{"compound": "FeNi₃S₄", "space_group": "P4̄3m, no. 215", "method": "PBEsol+DMFT", "largest lasting magnetic moment of any d shell in the paramagnetic regime [Bohr magnetons]": 0.804, "max. d-shell μ_inst [Bohr magnetons]": 1.984, "mass enhancement m*/m": 1.721}
{"compound": "Ag₂Sb", "space_group": "Fm3̄m, no. 225", "method": "LDA", "remark": "without LO-TO splitting", "highest Γ-point phonon frequency [cm-1]": 158}
{"compound": "HgF₂", "space_group": "Pnma, no. 62", "system": "under uniaxial strain of +3% in the [100] direction", "method": "HSE06", "remark": "doubtful: two programs disagree under PBEsol", "lattice constant c [angstrom]": 7.215, "average lateral strain [%]": -2.710}
{"compound": "Lu3GaInN5", "space_group": "Imm2", "method": "r²SCAN", "hole effective mass mh* harmonically averaged over directions [m₀]": 0.406}
{"compound": "ScBiSe₂Cl₂", "space_group": "Cm, no. 8", "method": "LDA", "remark": "doubtful: it includes the strain energy of another functional's geometry", "formation energy from the elements [eV/atom]": -1.34}
{"compound": "Cs₂PdSe₂", "space_group": "Immm, no. 71", "system": "in the Cs₂PdS₂ lattice", "method": "HSE06", "computed minimum vertical band gap [eV]": 2.555}
{"compound": "Zr4Ta4HgAu3", "space_group": "I4mm", "method": "HSE06", "atomic volume [Å^3/atom]": 19.4}
{"compound": "CuPt₄", "space_group": "I4/m, no. 87", "system": "+1.6% equibiaxial strain in (001), other strain components zero", "method": "PET-MAD-S 1.6 (machine-learned potential)", "lowest optical phonon frequency at Γ (imaginary shown as negative) [cm-1]": 84.81}
{"compound": "RhPtNiAl₃", "space_group": "P3m1, no. 156", "system": "(0001)-plane biaxial strain: -3%", "method": "HSE06", "electronic density of states near the Fermi level (within about 0.2 eV) [states/eV per atom]": 0.389}
{"compound": "SrBi2O6", "space_group": "P-31m", "system": "+3% biaxial strain in the (10-10) plane", "method": "DD-RSH-CAM+SOC", "computed minimum vertical band gap [eV]": 4.277}
{"compound": "PbFCl-type SrFI", "system": "in the BaFI lattice", "method": "PBEsol", "computed energy band gap [eV]": 3.92}
{"compound": "MgNi₃Ag₂", "space_group": "P3̄m1, no. 164", "method": "r²SCAN", "mass density [g/cm^3]": 8.474, "mean NN distance [angstrom]": 2.599, "cell parameter a [angstrom]": 4.252, "lattice constant c [angstrom]": 5.207, "average Ni-site bond length (first coordination sphere) [angstrom]": 2.738}
{"compound": "CdSiN2", "space_group": "I-42d", "method": "LDA", "remark": "doubtful: it includes the strain energy of another functional's geometry", "formation energy from the elements [eV/atom]": -0.90}
{"compound": "Au₂HgGeTe₄", "space_group": "I4̄2m, no. 121", "system": "under uniaxial strain of +0.5% in the [100] direction", "method": "r²SCAN", "lattice constant c [angstrom]": 12.36, "mass density [g/cm^3]": 7.709, "mean NN distance [angstrom]": 2.700, "min. Te–1NN distance [angstrom]": 2.656, "distance from tellurium to the furthest atom in its first coordination sphere [angstrom]": 2.883, "average lateral strain [%]": -0.212}
{"compound": "CdPSe₃", "space_group": "R3̄, no. 148", "method": "HSE06+D3(BJ)", "formation energy from the elements [eV/atom]": -0.40}
{"compound": "Pb4CdSTe4", "space_group": "R3m", "method": "r²SCAN", "lowest optical phonon frequency at Γ (imaginary shown as negative) [cm-1]": 23.80}